DFT results

Q: What does r²SCAN+rVV10 give for a surface Ir atom (bonded to H and 9 Ir, and to Si of the adsorbate; 0.2 Å above the adsorbate-free surface's top heavy atom) beside reacted SiH2I2 (split into SiH (on Ir), H (on Ir) and 2 × I (on Ir)) on bare Ir(111) slab (adsorbed at an areal density of 0.98/nm²) (remark: other products may be lower)?
A: The internuclear distance of the iridium-hydrogen bond is 1.60 Å, the shortest Ir–Ir bond length is 2.69 Å, the max. Ir-Ir bond distance is 2.85 Å and the Ir–Si bond length to the adsorbate is 2.36 Å.